Q: What does DFT-HSE06 give for the (11-20) surface of YNbN2 (P63/mmc) (4.7 Å film)?
A: The work function is 3.14 eV.

Task: estimate the optB88-vdW result for a (10-10) slab of Zn6NiIrBa2 (R-3m) (7.6 Å film).
Answer: work function 2.24 eV

Task: estimate the DFT-HSE06 result for a (100) slab of SnIn2Au4Sb (I4/mmm) (11.2 Å film).
Answer: work function 4.22 eV

Q: What does DFT-PBEsol give for a thin film exposing the (11-20) face of PtCo3Rh (about 8 Å thick, with Ni for the outermost Rh)?
A: The work function is 4.79 eV.